Calculated properties

Task: estimate the r2SCAN+rVV10 result for O₂_S substitutional complex in monolayer 1T-HfS₂ without substrate.
Answer: thermodynamically stable charge state with the Fermi level at mid-gap 0.00 e